Calculated properties

rev-vdW-DF2 gives RhCl(CO)$_2$ on the (100) surface of rhodium (remark: some starts fell apart, so it may be short-lived) a shortest bond from adsorbate Rh to surface Rh of 2.71 Å, a shortest bond from adsorbate C to surface Rh of 1.92 Å, a shortest bond from adsorbate Cl to surface Rh of 2.39 Å, a longest Rh-C bond length within the adsorbate of 2.08 Å, a C-O bond length within the adsorbate of 1.18 Å and a Rh-Cl bond length within the adsorbate of 2.41 Å.